Simulation summary

revTPSS run on SiAsS in P-1 finished: calculated E_g = 1.33 eV